Task: estimate the r2SCAN result for Gd2B (R-3m).
Answer: average volume per atom 25 Å³/atom

Task: estimate the PBEsol result for TiAu3In2 (P4/mmm, no. 123) (remark: without LO-TO splitting).
Answer: ω_max(Γ) 217 cm⁻¹

Q: What does HSE06+D3(BJ) give for H3BOF4 (P-1) (at 3 GPa) (remark: without LO-TO splitting)?
A: The ω_max(Γ) is 3328 cm⁻¹.

Task: estimate the HSE06 result for MgAl2O4 (Cmcm) (+1.5% uniaxial strain along [100]).
Answer: calculated bandgap energy 7.0 eV

Q: What does TASK give for B2NP (R3m, no. 160) (biaxially strained by +1.5% in the (10-10) plane)?
A: The calculated lowest direct band-gap energy E_dir is 1.373 eV.

Task: estimate the HSE06+D3(BJ) result for HfTiSe4 (P2/m, no. 10) (biaxially strained by -2% in the (100) plane).
Answer: DOS near E_F (about ±0.2 eV) 0.071 states/eV per atom, strain energy E_s 9.067 meV per atom and mean in-plane stress (negative in compression) -3.265 GPa

Q: What does BLYP give for Hf2InS (R3m, no. 160) (lattice fixed to that of Ti2InS)?
A: The DOS near E_F (about ±0.2 eV) is 0.465 states/eV per atom and the average electron speed at the Fermi level is 4.439 10⁵ m/s.

Q: What does PBEsol give for TaIrPtAl (R3m, no. 160)?
A: The highest zone-center phonon frequency of the computed cell is 255.4 cm⁻¹.

Task: estimate the r2SCAN+D3(BJ) result for BTeF (P3m1, no. 156) (remark: doubtful: two programs disagree under rev-vdW-DF2).
Answer: isotropic average of the lattice thermal conductivity tensor at 300 K 10.37 W m-1 K-1, in-plane (⊥ c) lattice thermal conductivity at 300 K 14.91 W m-1 K-1, c-axis phonon thermal conductivity κ_ph at T = 300 K 1.285 W m-1 K-1 and direction-averaged lattice contribution to the thermal conductivity at 300 K with every element isotopically pure 10.73 W m-1 K-1

Task: estimate the HSE06 result for Sc2O3 (R-3, no. 148).
Answer: calculated bandgap energy 5.9 eV
Measurements on Sc2O3 (Ia-3) find a band gap of 6.0 eV (approximate).

Q: What does HSE06 give for Ag2CdSnSSe3 (Cm, no. 8)?
A: The calculated bandgap energy is 0.9 eV.

Task: estimate the PBEsol result for 2H-ZnSe (+3% [1-100] uniaxial strain, lateral dimensions fixed).
Answer: strain energy E_s 5.180 meV per atom and σ (uniaxial, tension positive) 3.007 GPa